DFT results

| formula | symmetry | system | theory | remark | result |
|---|---|---|---|---|---|
| GaGe3C3N | Pm | - | PET-OMAD-S (machine-learned potential) | - | formation enthalpy 0.16 eV per atom |
| tetragonal Ni4Au3 (100) | I4/mmm, #139 | 6.9 Å thin film | r²SCAN | doubtful | WF 4.74 eV |
| tetragonal NbNi2Al (110) | P4/mmm, #123 | 17.6 Å thin film | PBEsol | - | surface energy σ 2.20 J m⁻² |
| orthorhombic Mg2VO3 | Immm, #71 | oxygen-site nitrogen (site 2 of 2), 1 of 18 replaced | HSE06 | doubtful | total spin magnetic moment of the cell 0.000 μB; largest atomic spin magnetic moment 2.346 μB |